{"compound": "chalcopyrite cadmium silicon arsenide", "method": "HSE06+D3", "cell volume per atom [Å³ per atom]": 23.0}